Simulation summary

We ran LAK on r2SCAN geometries on a Ga atom (bonded to 4 O; 3.52 Å from the defect) at an O vacancy (charge 0; the missing O was bonded to 1 Ga and 2 Zn; nearest metals Zn at 1.8 Å, Zn at 2.4 Å, Ga at 3.5 Å, Zn at 3.6 Å and Zn at 3.6 Å) in amorphous-phase InGaZnO4 (remark: such values missed their lab check; a learned potential made the glass; it may ionize in a larger cell; includes a lasting rearrangement of the glass) and found that its quadrupole coupling C_Q of ⁷¹Ga is 8.2 MHz.